Computed values

formula; symmetry; system; method; average displacement of first-nearest-neighbor atoms away from the defect site [Å]; maximum atomic displacement in the host lattice [Å]
Li2PtOsO6; R-3; neutral Li vacancy, 40-atom cell; PBE; 0.035; 0.063